DFT results

HSE06 predicts that LuIn7P8S32 in I-4 has a calculated electronic band gap of 3.33 eV.
r2SCAN gives CoNi3N in Pm-3m a density of 8.09 g/cm3, a formation energy ΔEcp relative to the most competing phases of 95 meV atom⁻¹, a cohesion energy of 4.61 eV per atom and a total DOS at the Fermi energy of 0.97 per eV per atom.
r2SCAN predicts that LiYCu2Sb2 in No. 164 has a magnetization M of 0.00 μ_B/atom.
In experiments on MgTa2O6 (P42/mnm), the static permittivity is 30.3 (ceramic, microwave frequency). r2SCAN gives trirutile-type MgTa2O6 an ε(0) of 31.4.
derived from HSE06 and from r2SCAN's bands fitted to HSE06's (with spin-orbit coupling) gives alpha-PdCl2 in No. 58 a calculated band gap in the presence of spin-orbit coupling of 2.33 eV.
r2SCAN+rVV10 gives Cs2ZrH4F2 in No. 139 a magnetization M of 0.00 μ_B/atom.
r2SCAN+U gives Ga2MoO6 in No. 150 a calculated Eg^dir of 2.40 eV.
PBEsol+DMFT at 600 K with a fixed double counting gives Sc2FeH2 in No. 139 (double counting: fixed, kelvin: 600) a DMFT magnetic-ion character of the band-edge states (lesser of the two edge values, 0 if there is no gap or a broad band defines it) of 0.0 %.